DFT results

Formula & Space group & System & lab value & Theory & Remark & Result \\
\hline
2H-tungsten(IV) selenide & - & sulfur-on-selenium substitution, substitution level 1/16 & undoped WSe2 (layer-type, P63/mmc): band gap = 1.2 eV & HSE06@PBE & - & computed maximum gap around the Fermi energy 1.309 eV; computed energy gap between occupied and unoccupied states 1.309 eV \\
CrFe2 intermetallic & - & thin (10-10)-oriented layer, approx. thickness: 10 Å, orientation: {211} (parent cubic basis), substitution: Ru for outermost Fe & - & DFT (PBE) & doubtful & electronic DOS in a window of about ±0.2 eV centered on the Fermi energy 1.053 states/eV per atom; DOS spin polarization near E_F -4.82 %; largest local spin magnetic moment μ_spin 2.052 μ_B \\
GaAlAsSb & R3m & (11-20) surface, 6.3 Å film & - & DFT (PBE) & - & ionization potential (IP) 4.9 eV \\
LaSi2TaO8 (100) & I-4m2 & thickness t = 10.3 Å & - & r2SCAN meta-GGA & - & electron affinity χ 3.8 eV \\
Cu2SnBi & P-6m2 & - & - & DFT (PBE) & doubtful & electronic DOS in a window of about ±0.4 eV centered on the Fermi energy 0.391 states/eV per atom \\
NbPt2Al3 intermetallic & Pmc2_1 & (110) slab, thickness t = 11.2 Å & - & DFT (PBE) & - & avg. NN distance r_NN 2.538 Å; height difference between the highest and lowest nuclei in the film 9.757 Å; closest atom–atom distance 2.438 Å \\
beta-zirconium monosilicide (010) & Cmcm & thickness t = 4.9 Å & - & DFT (PBEsol) & - & avg. NN distance r_NN 2.652 Å; height difference between the highest and lowest nuclei in the film 2.394 Å; closest atom–atom distance 2.652 Å \\
MgZn4O5 & R3m & neutral Zn vacancy (site 1 of 4), 30-atom cell & - & DFT (PBEsol) & doubtful: the moment doesn't fit the electron count, so bands are partly filled on this k-mesh & net spin magnetisation per cell 1.838 μ_B; largest local spin magnetic moment μ_spin 0.305 μ_B \\
In2BSb3 (100) & Imm2 & thickness t = 6.3 Å & - & r2SCAN meta-GGA & doubtful: it includes the strain energy of another functional's geometry & specific surface energy 0.5 J/m2 \\
SnSiO4 & P-421m & - & - & PET-MAD-S 1.6 (machine-learned potential) & - & mean atomic volume 10 Å3/atom \\
high-temperature clinoenstatite (MgSiO3) & C2/c & - & MgSiO3 (phase not stated): density = 3.192 g/cm³ (298 K, monoclinic crystals) & r2SCAN meta-GGA & - & a 10.06 Å; unit cell dimension b 8.700 Å; c lattice constant 5.304 Å; density 3.110 g/cc; avg. NN distance r_NN 1.695 Å; lattice parameter β (conventional cell) 112.5 deg \\
ZnGeBr6 & R3 & 2D form, 1-layer & - & HSE06@PBE & - & ionization potential (IP) 7.8 eV \\
ε-tantalum mononitride (10-10) & P-62m & thickness t = 7.6 Å & TaN (phase not stated): work function = 4.3 eV (film, approximate, gate metal) & DFT (PBE) & - & WF 4.3 eV \\
GeBiSb3Se7 & P3m1 & neutral vacant selenium site (site 5 of 7), relative to the pure elements, supercell of 36 atoms & - & rVV10 & - & formation energy 1.6 eV \\
Na2Li4MnCl8 (sodium lithium manganese chloride) & I4/mmm & - & - & DFT (PBE) & - & density 2.201 g/cc; avg. NN distance r_NN 2.621 Å; a 7.607 Å; c lattice constant 10.75 Å; average bond length from Na to its 6 closest atoms 2.692 Å; average bond length from Li to its 6 closest atoms 2.691 Å \\
calcium difluoride & - & thin (010)-oriented layer, thickness ≈ 8 Å & - & r2SCAN+D3(BJ) & - & ionization potential (IP) 8.4 eV \\
HfO2 & P42/nmc & (100) surface, 8.9 Å film & - & DFT (PBEsol) & - & specific surface energy 1.6 J/m2 \\
Al3PAsSb (010) & Imm2 & thickness t = 8.2 Å & - & HSE06 hybrid DFT & - & computed band-gap energy 1.4 eV \\
A15 Mo3Al & Pm-3n & - & - & vdW-DF-C09 & - & electronic DOS in a window of about ±0.4 eV centered on the Fermi energy 0.429 states/eV per atom \\
hafnium disulphide & - & neutral vacant sulfur site in a sheet, Hf-rich environment, 36 atoms per supercell & - & PET-OMat-S (machine-learned potential) & - & formation energy -0.1 eV \\
Zn3Al2Si3N8 & Pm & - & - & DFT-LDA & - & mean atomic volume 10 Å3/atom \\
ScCd3 intermetallic & - & thin (0001)-oriented layer, thickness ~10 Å, Zn replacing the outermost Cd atoms & - & HSEsol & - & computed band-gap energy 0.0 eV \\
ZrNbC2 (zirconium niobium carbide) & R-3m & neutral vacant zirconium site, 28-atom supercell & - & r2SCAN meta-GGA & - & electronic DOS in a window of about ±0.4 eV centered on the Fermi energy 0.231 states/eV per atom \\
diarsenic trisulfide & P-1 & 2D form, 2-layer-thick film & - & DFT-LDA & doubtful: it includes the strain energy of another functional's geometry & energy of cleavage 0.3 J/m2 \\